Computed values

amorphous HfO2 with 6.7 OH per nm², reaction O-H* + GaCl3 → O-GaCl2* + HCl at a full inhibitor layer of aniline (bound by aniline + OH* → C6H6N* + H2O; 4.2 per nm²), 1.19 nm² cell, gas at 10 Pa by transition-state theory on r²SCAN+rVV10 (remark: not checked against measurements; one patch of a glass that a learned potential made; with estimated vibrations) → log10 of the net rate per site in s⁻¹, ignoring competing reactions (150 °C) -6.7, log10 of the net rate per site in s⁻¹, ignoring competing reactions (250 °C) -5.6, log10 of the net rate per site in s⁻¹, ignoring competing reactions (350 °C) -4.8
amorphous SiO2 with 4.1 OH per nm², reaction O-H* + Ru(EtCp)2 → O-Ru(EtCp)* + EtCpH (Ru(EtCp)2 = bis(ethylcyclopentadienyl)ruthenium) at a full inhibitor layer of (dimethylamino)dimethyl(3,3,3-trifluoropropyl)silane (bound by SiMe2(C2H4CF3)(NMe2) + H* → SiC5H10F3* + C2H7N; 2.1 per nm²), less one molecule per cell,, 1.45 nm² cell by rev-vdW-DF2//r²SCAN+rVV10 (remark: not checked against measurements; from a constrained structure, not a true saddle; one patch of a glass that a learned potential made; the slab has a lower form) → transition-state energy (relative to the separated reactants) 1.49 eV, activation barrier (from the adsorbed state) 2.53 eV